Simulation summary

| compound | space group | theory | remark | energy of formation [eV per atom] |
|---|---|---|---|---|
| CoNiCu₂ | Pmm2, No. 25 | PBEsol | doubtful: it includes the strain energy of another functional's geometry | 0.08 |
| Sc₂GaPO₇ | Cm, No. 8 | SevenNet-0 (machine-learned potential) | - | -2.81 |
| ordered Ga₀.₆Al₀.₄As₀.₂Sb₀.₈ | Cm, No. 8 | PBE | doubtful: it includes the strain energy of another functional's geometry | -0.20 |
| In2SbI | P63mc | r2SCAN+D3(BJ) | - | -0.23 |